Simulation summary

According to DFT (r2SCAN), Cu-site Ag (AgCu) (site 3 of 3) in triclinic Cu₂C₃S₃ (No. 2) (1 in 8) has an energy of substitution of 0.3 eV.

According to DFT (LDA), B substituting for Te in PdTe2 (P-3m1) (1 in 18) (remark: doubtful: it includes the strain energy of another functional's geometry) has an energy of substitution of 3.1 eV.